{"formula": "amorphous InGaZnO4 (cooled at 270 K/ps)", "case": "O atom (bonded to 1 In and 3 Zn at 1.93 to 2.34 Å), defect-free, quenched sample 6", "xc": "LAK on r²SCAN geometries", "remark": "such values missed their lab check; a learned potential made the glass", "¹⁷O quadrupolar coupling constant C_Q [MHz]": 2.56}
{"formula": "TiN(111) with a full monolayer of O at the next-layer N lattice sites and 1/3 ML H bonded to O", "case": "reaction O-H* + Si(nPr)(OMe)3 → O-Si(nPr)(OMe)2* + MeOH (Si(nPr)(OMe)3 = trimethoxy(propyl)silane), lateral cell area: 0.93 nm²", "xc": "r²SCAN+rVV10", "remark": "not checked against measurements", "ΔE_rxn (separated reactants → adsorbed products) [eV]": -1.38, "ΔE_rxn (separated reactants → separated products) [eV]": -0.77, "E_des of the gaseous product [eV]": 0.61}
{"formula": "a Si vacancy near the interface of pseudomorphic Si0.75Ge0.25 on Si(001)", "case": "3.4 Å into the Si0.75Ge0.25 from interface 1, at a site bonded to 4 Si", "xc": "HSE", "remark": "one site in one model", "net spin moment, q = -1 [μB]": 1, "minimum Si–Si distance across the vacancy (q = -1) [angstrom]": 2.82, "maximum Hirshfeld spin moment on a single atom (Si), charge state -1 [μB]": 0.22}
{"formula": "Y adatom on freestanding 1T-PtSe2 (monolayer) with an isolated Pt vacancy", "case": "relaxed adsorption geometry, approach from above", "xc": "r²SCAN+rVV10", "remark": "this method missed its lab check; the atom pulls one of the sheet's from its place", "out-of-plane position relative to the sheet center plane [angstrom]": 0.31}
{"formula": "amorphous Al2O3 with 7.2 F per nm²", "case": "O atom (bonded to C, and to Al of the surface) of intact adsorbed acetic acid, coverage 0.90 per nm²", "xc": "r²SCAN+rVV10", "remark": "one small patch, and a learned potential made the glass; the surface is metastable, as it has a lower form", "r(O-C) [angstrom]": 1.24, "O–Al bond length to the surface [angstrom]": 1.87, "vertical distance above the highest heavy atom of the adsorbate-free surface [angstrom]": 0.1}
{"formula": "a (110) superlattice of perovskite SrTiO3 and CaTiO3", "case": "1 and 1 cation planes in turn, stress-free, space group P42mc", "xc": "GGA-PBEsol", "remark": "not checked against measurements", "lowest zone-center optical phonon frequency of the 40-atom cell without LO-TO splitting [cm⁻¹]": 93, "highest Γ-point optical phonon frequency (40-atom cell, without LO-TO splitting) [cm⁻¹]": 805}
{"formula": "non-crystalline In–Ga–Zn oxide with [In]:[Ga]:[Zn] = 3:1:2", "case": "Zn atom (bonded to 4 O and 1 H; to 4 O without the defect; 2.13 Å from the defect) at interstitial H (charge -1; as H on metal; nearest metals Ga at 1.6 Å, Zn at 2.1 Å, In at 3.1 Å, Zn at 3.2 Å and In at 3.3 Å)", "xc": "LAK on r²SCAN geometries", "remark": "such values missed their lab check; a learned potential made the glass; usually not the lowest form at this charge; includes a lasting rearrangement of the glass", "⁶⁷Zn NQCC (C_Q) [MHz]": 22.0}
{"formula": "bare Rh(111) substrate", "case": "ordered monolayer of the thiol C4H10S (R-SH → RS* + ½ H2, R = butyl), molecular coverage 5.36 nm⁻², 1 per periodic cell", "xc": "rev-vdW-DF2", "number of tail bonds in the gauche conformation [per cell]": 0, "⟨N_bonds⟩ (molecule–surface) [per molecule]": 3, "average length of the bonds between the molecule's sulfur and surface rhodium [angstrom]": 2.46}
{"formula": "Cu", "sg": "Fm-3m, No. 225", "case": "Cu-site Sc at the (111) ISF", "xc": "r²SCAN", "remark": "this method missed its lab check", "Δγ per 1% of sites (dilute random solution estimate) [mJ/m²]": -3.8}
{"formula": "clean molybdenum (110) surface", "case": "MoO2Cl2 adsorbed on a full inhibitor layer of chlorotrimethylsilane (bound by SiMe3Cl → SiC3H9* + Cl*; 2.0 per nm²), 1.54 nm² supercell, gas pressure 10 Pa", "xc": "transition-state theory on rev-vdW-DF2//r²SCAN+rVV10", "remark": "not checked against measurements; the inhibitors move aside, over an unknown barrier; with estimated vibrations", "log10 of the equilibrium site occupancy (fraction of sites) by the intact molecule at 400 °C, neglecting reactions": 0.0}
{"formula": "Cl at the Σ11 (113)[1-10] symmetric tilt grain boundary in fcc Ir", "case": "one solute atom per 0.86 nm²", "xc": "GGA-PBEsol", "remark": "only its sign in r2SCAN was checked against measurements", "Rice-Wang change in cleavage work per impurity atom (negative when embrittling), impurity left in place on cleavage [eV]": -5.01}
{"formula": "gas-phase dissociative electron attachment e⁻ + Si(vinyl)3 → Si(vinyl)2⁻ + C2H3", "xc": "CCSD(T)//ωB97X-D3(BJ)", "remark": "not checked against measurements", "thermochemical onset at 0 K [eV]": 1.97}